First-principles data

1. one sodium atom on an unsupported 1H-phase MoSe₂ monolayer with one selenium vacancy on the upper side: RPBE on r2SCAN+rVV10 geometries (remark: not checked against measurements) ΔE‡ for downward passage through the sheet, relative to the landing site on the upper face 5.71 eV, E_b(bottom→top) through the sheet, referenced to the landing site 5.16 eV
2. the aqueous cleavage of the Si-N bond of Si(NH2)(OH)2-N(SiH3)2 (a cluster model of silicon nitride) by HF2⁻, 3 further explicit waters, etchant at 1 mol/L, associative path: ωB97M-V/SMD//B3LYP-D4 (remark: this method missed its lab check) ΔE_el(separated reactants → reactant complex) -70.7 kJ mol⁻¹, ΔE_elec of TS1 (Si-F formation) vs. separated reactants -38.6 kJ mol⁻¹, electronic energy of the first intermediate (adduct) relative to the separated reactants -97.0 kJ mol⁻¹, electronic energy at the second saddle point (forming Si···F bond) with the separated reactants taken as zero -68.0 kJ mol⁻¹, electronic energy of the second intermediate (adduct) relative to the isolated reactants -108.3 kJ mol⁻¹, electronic energy of the hydrogen-transfer transition state (TS3) referenced to the infinitely separated reactants -49.9 kJ mol⁻¹